Computed values

We ran r²SCAN+D3(BJ) on a (0 0 1)-oriented surface of CaSe₂O₅ in C2/c (t_film = 5.4 Å) and found that its ionization energy is 6.7 eV.

We ran r2SCAN on the (11-20) surface of YTlSSe in P63mc (4.0 Å film) and found that its ionization energy is 5.6 eV.

We ran PBEsol on a (1 0 1)-oriented surface of Ba₂TeH₂ in I4/mmm (t_film = 12.4 Å) and found that its ionization energy is 2.7 eV.

We ran HSE06 on a (100) slab of CaBi₂F₈ (≈8-Å-thick layer with the outermost F substituted by Cl, indices in the ordered crystal's lattice basis) and found that its ionization energy is 6.2 eV.

When the (100) surface of Na2LiPSe4 in I-4 (7.1 Å film) is calculated with PBEsol+D3(BJ), the ionization energy is 5.7 eV.

When a (001) slab of CaMgF₄ (≈8-Å-thick layer with the outermost F substituted by Br, indices in the ordered crystal's lattice basis) is calculated with HSE06, the ionization energy is 7.9 eV.

When the point defect Lu_Sc× in a sheet of LuScS₂Br₂ (supercell of 36 atoms) is calculated with PBEsol, the ionization energy is 6.7 eV.

When a (0 0 1)-oriented surface of CaV₂O₆ in C2/c (t_film = 5.6 Å) is calculated with HSE06, the ionization energy is 9.4 eV.

We ran rSCAN on a (0001)-oriented surface of corundum-type Ga₂O₃ (t_film = 9.0 Å) and found that its ionization energy is 7.1 eV.

We ran r2SCAN on a (0 1 0)-oriented surface of BeZnS₂ in Cm (t_film = 3.6 Å) and found that its ionization energy is 6.7 eV.

We ran HSE06 on a (0 1 0)-oriented surface of GeO₂ in Pna2₁ (t_film = 14.3 Å) and found that its ionization energy is 9.1 eV.

When a (0001)-oriented surface of hexagonal LaH₃O₃ in P6₃/m (t_film = 5.7 Å) is calculated with HISS, the ionization energy is 7.1 eV.

When a (0 0 1)-oriented surface of AuAlS₂ in C2/c (t_film = 8.8 Å) is calculated with HSE06, the ionization energy is 6.3 eV.

We ran PBEsol+D3 on a (0 1 0)-oriented surface of Ag₂ZnIn₂S₅ in Cm (t_film = 7.9 Å) and found that its ionization energy is 5.6 eV.

When the (110) surface of SrYAgSSe2 in Cmcm (3.9 Å film) is calculated with r2SCAN, the ionization energy is 4.9 eV.

When the (100) surface of AgBiSF2 in Cmcm (3.8 Å film) is calculated with PBEsol, the ionization energy is 6.3 eV.